Computed values

PBE+U run on Ca2MnGe2O8 in P4bm finished: volume = 14.2 Å³/atom
PET-OMAD-S (machine-learned potential) run on In4Al2P3As3 in No. 25 finished: volume = 24.9 Å³/atom
DFT (PBEsol) run on RhCo4Ni in P3m1, +0.75% uniaxial strain along [1-100] finished: volume = 11.1 Å³/atom
DFT (PBE) run on InGaAl2P4 in No. 6 (remark: doubtful: the cell isn't fully relaxed) finished: volume = 22.2 Å³/atom
r2SCAN meta-GGA run on LuNi2B2C in I4/mmm, at 2 GPa finished: volume = 10.3 Å³/atom
DFT-LDA run on cadmium tetraphosphide in No. 14 finished: formation energy = -0.06 eV/atom
DFT-LDA run on InAlAsSb in No. 160 (remark: doubtful: the gap is so narrow that the bands may be crossed or inverted) finished: calculated band gap = 0.10 eV
DFT-LDA run on indite (iron indium sulfide), alternating spin-up and spin-down (001) planes finished: density of states within about 0.4 eV of the Fermi level = 0.405 states/eV per atom, largest spin moment on one atom = 3.307 μB
DFT (PBE) run on MgAl in Imma finished: density of states within about 0.4 eV of the Fermi level = 0.421 states/eV per atom
PW91 run on SnSi2 in No. 191, external pressure of 3 GPa (remark: doubtful: it includes the strain energy of another functional's geometry) finished: enthalpy relative to the Imma structure = 259.9 meV/atom
DFT-LDA run on NaLi7O4 in R-3m finished: calculated smallest direct gap = 2.448 eV
r2SCAN+rVV10 run on WMoSe4 in No. 187 finished: formation energy = -0.69 eV/atom